DFT results

1. EuLu2Po4 (space group P2/m): r2SCAN+rVV10 magnetic moment 1.0 Bohr magnetons per atom
2. LiPbNpBr6 (space group P-31c): r2SCAN+U magnetic moment 0.4 Bohr magnetons per atom
3. ScAm2NbO7 (space group Imma): r²SCAN magnetic moment 1.1 Bohr magnetons per atom
4. NiAs-type vanadium phosphide: r²SCAN magnetic moment 0.0 Bohr magnetons per atom
5. Tl2CuNiCl6 (space group I4/mmm): r2SCAN+U magnetic moment 0.0 Bohr magnetons per atom
6. Li3Fe2HP4O14 (space group P-1): r2SCAN+U magnetic moment 0.0 Bohr magnetons per atom
7. VFeRuIr (space group Pmmm): r²SCAN magnetic moment 0.0 Bohr magnetons per atom
8. LiUTiSe4 (space group Imma): r²SCAN magnetic moment 0.4 Bohr magnetons per atom
9. Fr6I2Br3 (space group C2/m): r2SCAN+rVV10 magnetic moment 0.1 Bohr magnetons per atom
10. Ni5Ir4 (space group I4/mmm): r²SCAN magnetic moment 0.6 Bohr magnetons per atom
11. Tl4V3F10 (space group I4/mmm): r2SCAN+U magnetic moment 0.0 Bohr magnetons per atom
12. Sr3Fe2Ge3O12 (space group Ia-3d): r2SCAN+U magnetic moment 0.0 Bohr magnetons per atom
13. EuAlH5 (space group P212121): r²SCAN magnetic moment 1.0 Bohr magnetons per atom
14. ScTi2Nb (space group P4/mmm): r²SCAN magnetic moment 0.0 Bohr magnetons per atom
15. Gd2AlSiI2 (space group P3m1): r2SCAN+rVV10 magnetic moment 0.0 Bohr magnetons per atom
16. TlIn2NpI6 (space group R3): r2SCAN+U magnetic moment 0.4 Bohr magnetons per atom
17. La2CuRhO6 (space group P21/m): r2SCAN+U magnetic moment 0.1 Bohr magnetons per atom
18. VIrPtZn (space group P4mm): r²SCAN magnetic moment 0.0 Bohr magnetons per atom
19. SrLaZn2 (space group P4/mmm): r²SCAN magnetic moment 0.0 Bohr magnetons per atom
20. La5CuZn4 (space group P4/mmm): r²SCAN magnetic moment 0.0 Bohr magnetons per atom
21. BaLa4Cu5O12 (space group P4/m): r2SCAN+U magnetic moment 0.0 Bohr magnetons per atom
22. YCuF5 (space group C2/c): r2SCAN+U magnetic moment 0.0 Bohr magnetons per atom
23. V2Pd3Au2 (space group P-1): r²SCAN magnetic moment 0.0 Bohr magnetons per atom
24. Cs2Na2USe4 (space group C2/m): r2SCAN+rVV10 magnetic moment 0.0 Bohr magnetons per atom